r2SCAN predicts that Cs2AuCuO2 (No. 12) has a volume of 28.2 Å³/atom.
PET-MAD-S 1.6+D3(BJ) (machine-learned potential) gives SnGeSb4Te8 (Cm) a volume of 31.9 Å³/atom.
r2SCAN gives Nb2WVO8 (No. 35) (remark: not the ground state) a volume of 11.2 Å³/atom.
PET-OMat-S (machine-learned potential) predicts that MgZn3S2Se2 (No. 156) has a volume of 22.6 Å³/atom.